When Si3GeSn2 [P3m1, #156] is calculated with revTPSS, the E_form is 0.1 eV atom⁻¹.
We ran PET-OMat-S (machine-learned potential) on the SrBaH4 (101) surface [P4/mmm, #123] (slab thickness = 7.1 Å) and found that its specific surface energy is 0.2 J m-2.
We ran DFT-r2SCAN on the (11-20) surface of Ti2CS [P63/mmc] (4.7 Å film) (remark: doubtful) and found that its average DOS within approximately ±0.2 eV of the Fermi level is 0.347 states/eV per atom.
When the In2SiS (11-20) surface [R3m, #160] (slab thickness = 6.4 Å) is calculated with DFT (LDA), the mean nearest-neighbor separation is 2.543 Å, the film thickness (nucleus to nucleus) is 5.156 Å and the smallest interatomic separation is 2.514 Å.